First-principles data

crystal  system  functional  remark  initial-state ΔBE(O 1s) vs. the O mean in the defect-free film [eV]  initial-state contribution to the O 1s binding energy shift, referenced to the same atom with no defect present [eV]
amorphous 1:1:4 indium-gallium-zinc oxide  O atom (bonded to 4 Zn; 3.06 Å from the defect) at an O vacancy holding two H (charge +2; as one H on metal and a hydroxyl; the missing O was bonded to 1 Ga and 2 Zn; nearest metals Ga at 1.8 Å, Zn at 1.9 Å, Zn at 2.9 Å, Ga at 3.3 Å and Zn at 3.4 Å)  r2SCAN meta-GGA  not checked against measurements; a learned potential made the glass; without the cell's charged background, about 0.2 eV higher per unit of positive charge; with the core hole its sign may differ  0.63  0.22
amorphous-phase Ga₂O₃  O atom (bonded to 3 Ga; 3.17 Å from the defect) at interstitial H (charge -1; as a hydroxyl; nearest metals Ga at 2.4 Å, Ga at 2.7 Å, Ga at 3.6 Å, Ga at 3.7 Å and Ga at 3.7 Å)  r2SCAN meta-GGA  not checked against measurements; a learned potential made the glass; metals trap two of the electrons, and in HSE06 such forms are almost never as stable as charge +1; without the cell's charged background, about 0.2 eV higher per unit of positive charge; with the core hole its sign may differ  -0.25  -0.04
amorphous InGaZnO₄ with a low mass density of 5.24 g cm⁻³  O atom (bonded to 1 In and 2 Ga; 3.07 Å from the defect) at an O vacancy (charge 0; the missing O was bonded to 1 In, 1 Ga and 1 Zn; nearest metals Ga at 1.4 Å, Zn at 1.8 Å, In at 2.2 Å, Zn at 3.0 Å and In at 3.5 Å)  r2SCAN meta-GGA  not checked against measurements; a learned potential made the glass; with the core hole its sign may differ  0.10  0.03
amorphous 2:1:2 indium-gallium-zinc oxide  O atom (bonded to 1 In and 3 Zn; 2.98 Å from the defect) at an O vacancy (charge 0; the missing O was bonded to 1 In, 1 Ga and 2 Zn; nearest metals Zn at 1.5 Å, Ga at 1.7 Å, In at 1.9 Å, Zn at 2.6 Å and Zn at 3.6 Å)  r2SCAN meta-GGA  not checked against measurements; a learned potential made the glass; with the core hole its sign may differ  -0.30  -0.01
amorphous 5:1:6 indium-gallium-zinc oxide  O atom (bonded to 1 In and 3 Zn; 3.49 Å from the defect) (the lower in shift of 2 such) at an O vacancy holding one H (charge -1; as H on metal; the missing O was bonded to 2 In and 2 Zn; nearest metals Zn at 1.8 Å, In at 2.0 Å, Zn at 2.3 Å, In at 2.7 Å and In at 3.7 Å)  r2SCAN meta-GGA  not checked against measurements; a learned potential made the glass; it may ionize in a larger cell; metals trap two of the electrons, and in HSE06 such forms are almost never as stable as charge +1; without the cell's charged background, about 0.2 eV higher per unit of positive charge; with the core hole its sign may differ  -0.08  -0.24
amorphous In-Ga-Zn oxide (In:Ga:Zn = 3:1:2)  O atom (bonded to 1 In, 1 Ga and 2 Zn; 2.77 Å from the defect) at an O vacancy (charge +2; the missing O was bonded to 2 In and 1 Ga; nearest metals In at 2.2 Å, In at 2.5 Å, Ga at 3.0 Å, Ga at 3.1 Å and In at 3.3 Å)  r2SCAN meta-GGA  not checked against measurements; a learned potential made the glass; includes a lasting rearrangement of the glass; without the cell's charged background, about 0.2 eV higher per unit of positive charge; with the core hole its sign may differ  0.50  -0.01
amorphous-phase In₂O₃  O atom (bonded to 4 In; 2.72 Å from the defect) at an O vacancy (charge 0; the missing O was bonded to 4 In; nearest metals In at 1.6 Å, In at 1.8 Å, In at 2.4 Å, In at 2.5 Å and In at 3.7 Å)  r2SCAN meta-GGA  not checked against measurements; a learned potential made the glass; with the core hole its sign may differ  -0.11  0.11
amorphous 4:2:3 indium-gallium-zinc oxide  O atom (bonded to 1 In, 2 Ga and 1 Zn; to 1 In and 2 Ga without the defect; 3.68 Å from the defect) at interstitial H (charge -1; as a hydroxyl; nearest metals Ga at 2.4 Å, Zn at 2.6 Å, Zn at 2.8 Å, In at 2.9 Å and Ga at 3.0 Å)  r2SCAN meta-GGA  not checked against measurements; a learned potential made the glass; metals trap two of the electrons, and in HSE06 such forms are almost never as stable as charge +1; without the cell's charged background, about 0.2 eV higher per unit of positive charge; with the core hole its sign may differ  0.04  0.44
amorphous ternary oxide containing indium and zinc in a mole ratio of 1 to 2  O atom (bonded to 1 In and 3 Zn; 2.84 Å from the defect) at an O vacancy (charge 0; the missing O was bonded to 1 In and 3 Zn; nearest metals In at 1.9 Å, Zn at 2.0 Å, Zn at 2.5 Å, Zn at 2.6 Å and Zn at 3.3 Å)  r2SCAN meta-GGA  not checked against measurements; a learned potential made the glass; the structure isn't a minimum in HSE06; includes a lasting rearrangement of the glass; with the core hole its sign may differ  0.41  0.06
amorphous 5:1:3 indium-gallium-zinc oxide  O atom (bonded to 3 In; to 2 In and 1 Ga without the defect; 2.79 Å from the defect) at an O vacancy holding one H (charge -1; as H on metal; the missing O was bonded to 3 In and 1 Zn; nearest metals In at 1.7 Å, Zn at 2.1 Å, In at 2.5 Å, In at 2.6 Å and In at 3.4 Å)  r2SCAN meta-GGA  not checked against measurements; a learned potential made the glass; it may ionize in a larger cell; metals trap two of the electrons, and in HSE06 such forms are almost never as stable as charge +1; without the cell's charged background, about 0.2 eV higher per unit of positive charge; with the core hole its sign may differ  -0.41  -0.25
amorphous ternary oxide containing indium and zinc in a mole ratio of 1 to 5  O atom (neighbours Zn at 1.84 Å (which has 3 O), Zn at 1.96 Å (4 O), Zn at 1.99 Å (3 O), Zn at 2.03 Å (4 O); 1.88 Å from the defect) at an O vacancy (charge 0; the missing O was bonded to 1 In and 4 Zn; nearest metals Zn at 1.7 Å, Zn at 1.7 Å, In at 2.3 Å, Zn at 2.3 Å and Zn at 2.4 Å)  r2SCAN meta-GGA  not checked against measurements; a learned potential made the glass; it may ionize in a larger cell; with the core hole its sign may differ  0.24  0.52
amorphous 1:2:1 indium-gallium-zinc oxide  O atom (bonded to 2 In and 1 Ga; 3.71 Å from the defect) at interstitial H (charge +1; as a hydroxyl; nearest metals In at 2.7 Å, Ga at 2.9 Å, In at 2.9 Å, Ga at 3.2 Å and Ga at 3.3 Å)  r2SCAN meta-GGA  not checked against measurements; a learned potential made the glass; includes a lasting rearrangement of the glass; without the cell's charged background, about 0.2 eV higher per unit of positive charge; with the core hole its sign may differ  0.23  0.05
amorphous ternary oxide containing indium and gallium in a mole ratio of 1 to 1  O atom (bonded to 1 In and 2 Ga; 3.19 Å from the defect) at interstitial H (charge -1; as H on metal; nearest metals In at 1.8 Å, Ga at 2.1 Å, In at 2.3 Å, Ga at 3.3 Å and In at 3.4 Å)  r2SCAN meta-GGA  not checked against measurements; a learned potential made the glass; usually not the lowest form at this charge; without the cell's charged background, about 0.2 eV higher per unit of positive charge; with the core hole its sign may differ  -0.44  -0.02
amorphous ternary oxide containing indium and gallium in a mole ratio of 1 to 2  O atom (bonded to 1 In and 3 Ga; 3.05 Å from the defect) at an O vacancy holding two H (charge +2; as one H on metal and a hydroxyl; the missing O was bonded to 1 In and 2 Ga; nearest metals Ga at 1.8 Å, In at 2.1 Å, Ga at 2.2 Å, In at 3.3 Å and Ga at 3.6 Å)  r2SCAN meta-GGA  not checked against measurements; a learned potential made the glass; the structure isn't a minimum in HSE06; without the cell's charged background, about 0.2 eV higher per unit of positive charge; with the core hole its sign may differ  0.29  0.27
amorphous 2:1:1 indium-gallium-zinc oxide  O atom (bonded to 2 In and 1 Ga; 2.82 Å from the defect) at interstitial H (charge +1; as a hydroxyl; nearest metals In at 2.4 Å, In at 2.5 Å, Ga at 2.6 Å, In at 2.8 Å and In at 3.0 Å)  r2SCAN meta-GGA  not checked against measurements; a learned potential made the glass; without the cell's charged background, about 0.2 eV higher per unit of positive charge; with the core hole its sign may differ  -0.02  0.06
amorphous 1:3:2 indium-gallium-zinc oxide  O atom (bonded to 2 Ga and 1 Zn; 2.49 Å from the defect) at an O vacancy holding one H (charge -1; as H on metal; the missing O was bonded to 2 Ga and 1 Zn; nearest metals Zn at 1.2 Å, Ga at 1.8 Å, Ga at 2.2 Å, Zn at 3.1 Å and Zn at 3.6 Å)  r2SCAN meta-GGA  not checked against measurements; a learned potential made the glass; metals trap two of the electrons, and in HSE06 such forms are almost never as stable as charge +1; includes a lasting rearrangement of the glass; without the cell's charged background, about 0.2 eV higher per unit of positive charge; with the core hole its sign may differ  0.26  0.05